Calculated properties

[r²SCAN] Ag1 Au3 Mg2 Sr2 Zn2 in #5 (remark: doubtful: it includes the strain energy of another functional's geometry): ΔH_mix relative to SrMgAg2Zn (Imm2) and SrMgAu2Zn (Imm2) = -14.03 meV atom⁻¹